Calculated properties

Within ωB97X-D3(BJ), the gas-phase HfF₄ + GeH₄ ligand-exchange product complex before dissociation into HfHF₃ and GeH₃F (S = 0) is found to have a Hf–F distance (bond broken in the reaction) of 2.28 Å, a hafnium-fluorine bond order from Mayer analysis for the bond that the reaction breaks of 0.25, a Ge–H distance (bond broken in the reaction) of 3.94 Å, a germanium-hydrogen bond order from Mayer analysis for the bond that the reaction breaks of 0.00, a Hf-H bond distance (bond that forms during the reaction) of 1.86 Å and a Mayer bond order (MBO) of the Hf–H bond created during the reaction of 0.98.